DFT results

Within r²SCAN, monoclinic SrCaPd2Al4Si2 in No. 5 is found to have a mean radius of the first coordination shell around the aluminum site of 2.569 Å.